## diamond cubic Si (space group Fd-3m), interstitial Ti, charge +1, spin 3/2, about Td symmetry, nucleus: Si with 4 Si at 2.35 to 2.36 Å, 4.53 Å from the atom with the most spin, mean of 12 alike
DD-PBE0 on HSE06 geometries results
N↑ − N↓ in the atom's Voronoi cell: 0.010 electrons

## 4H-SiC (space group P63mc), interstitial W, 4H polytype, charge +3, spin 1/2, about Cs symmetry, nucleus: Si with 3 C at 1.75 to 1.91 Å and 1 W at 2.25 Å, 2.25 Å from the atom with the most spin
r²SCAN on HSE06 geometries results
N↑ − N↓ in the atom's Voronoi cell: -0.005 electrons